| Formula | Space group | Theory | Result |
|---|---|---|---|
| Bi6CoO8(SO4)2 | C2 | r²SCAN+U | electrons per atom (filled shells, S 3p) 1.2; band centre from the valence band top (filled shells, S 3p) -7.31 eV; electrons per atom (filled shells, O 2p) 5.0; band centre from the valence band top (filled shells, O 2p) -3.47 eV |
| tetragonal YMnFeP2 | I-4m2, tetragonal | r²SCAN | electrons per atom (filled shells, Y 4d) 2.3; electrons per atom (filled shells, Mn 3d) 5.9; band centre from the Fermi level (filled shells, Mn 3d) -2.66 eV; electrons per atom (filled shells, Fe 3d) 6.9; band centre from the Fermi level (filled shells, Fe 3d) -2.57 eV; electrons per atom (filled shells, P 3p) 3.8 |
| tetragonal WNi6Ag | P4/mmm, tetragonal | r²SCAN | electrons per atom (filled shells, W 5d) 5.0; band centre from the Fermi level (filled shells, W 5d) -3.83 eV; electrons per atom (filled shells, Ni 3d) 8.8; band centre from the Fermi level (filled shells, Ni 3d) -1.92 eV; electrons per atom (filled shells, Ag 4d) 9.8; band centre from the Fermi level (filled shells, Ag 4d) -5.19 eV |
| HfNBr | Pmmn | r²SCAN+rVV10 | electrons per atom (filled shells, Hf 5d) 2.0; band centre from the valence band top (filled shells, Hf 5d) -3.40 eV; electrons per atom (filled shells, N 2p) 4.2; band centre from the valence band top (filled shells, N 2p) -2.83 eV; electrons per atom (filled shells, Br 4p) 5.3; band centre from the valence band top (filled shells, Br 4p) -2.57 eV |
| cubic Sr3LaFe4O12 | Im-3m, cubic | r²SCAN+U | electrons per atom (filled shells, O 2p) 5.1; band centre from the Fermi level (filled shells, O 2p) -2.96 eV |
| triclinic HfZr8Co2 | P-1, triclinic | r²SCAN | electrons per atom (filled shells, Hf 5d) 3.1; band centre from the Fermi level (filled shells, Hf 5d) -1.64 eV; electrons per atom (filled shells, Zr 4d) 3.1; band centre from the Fermi level (filled shells, Zr 4d) -1.52 eV; electrons per atom (filled shells, Co 3d) 7.9; band centre from the Fermi level (filled shells, Co 3d) -2.05 eV |
| monoclinic Pb2HgSnBr8 | P2/m, monoclinic | r²SCAN+rVV10 | electrons per atom (filled shells, Pb 6s) 2.0; band centre from the valence band top (filled shells, Pb 6s) -7.05 eV; electrons per atom (filled shells, Pb 6p) 1.4; electrons per atom (filled shells, Hg 5d) 10; band centre from the valence band top (filled shells, Hg 5d) -6.37 eV; electrons per atom (filled shells, Sn 5s) 2.0 |
| orthorhombic Co3Pt | Pmm2, orthorhombic | r²SCAN | electrons per atom (filled shells, Co 3d) 7.7; band centre from the Fermi level (filled shells, Co 3d) -2.71 eV; electrons per atom (filled shells, Pt 5d) 9.0; band centre from the Fermi level (filled shells, Pt 5d) -4.28 eV |
| monoclinic Ga2Al2GeO8 | C2/m, monoclinic | r²SCAN | electrons per atom (filled shells, Ga 4s) 0.5; band centre from the valence band top (filled shells, Ga 4s) -6.04 eV; electrons per atom (filled shells, Ga 4p) 0.8; band centre from the valence band top (filled shells, Ga 4p) -3.87 eV; electrons per atom (filled shells, Al 3p) 0.7; band centre from the valence band top (filled shells, Al 3p) -3.82 eV |
| monoclinic C11H16Cl4 | P21, monoclinic | r²SCAN+rVV10 | electrons per atom (filled shells, C 2p) 3.1; electrons per atom (filled shells, H 1s) 0.7; band centre from the valence band top (filled shells, H 1s) -4.52 eV; electrons per atom (filled shells, Cl 3p) 5.1; band centre from the valence band top (filled shells, Cl 3p) -2.85 eV |
| orthorhombic Zr4Al11Si | Pmmm, orthorhombic | r²SCAN | electrons per atom (filled shells, Zr 4d) 3.6; band centre from the Fermi level (filled shells, Zr 4d) -2.57 eV; electrons per atom (filled shells, Al 3p) 2.1; band centre from the Fermi level (filled shells, Al 3p) -3.85 eV; electrons per atom (filled shells, Si 3p) 2.7; band centre from the Fermi level (filled shells, Si 3p) -4.12 eV |
| rhombohedral MgZn6Ga8 | R-3, rhombohedral | r²SCAN | electrons per atom (filled shells, Zn 3d) 9.9; band centre from the Fermi level (filled shells, Zn 3d) -7.86 eV; electrons per atom (filled shells, Ga 4s) 1.5; band centre from the Fermi level (filled shells, Ga 4s) -5.89 eV; electrons per atom (filled shells, Ga 4p) 2.4; band centre from the Fermi level (filled shells, Ga 4p) -3.69 eV |